* Ti5Cu intermetallic [Cmmm]: PET-MAD-S 1.6 (machine-learned potential) bulk modulus 97 GPa
* Ca1 Ge2 S3 Sr1 Te1 [Pm]: PET-OMat-S (machine-learned potential) bulk modulus 26 GPa
* Ag1 Na1 S2 Se2 Tl2 [C2]: DFT-PBEsol bulk modulus 38 GPa
* TiCu2 intermetallic [P6/mmm]: EAM (force field) bulk modulus 103 GPa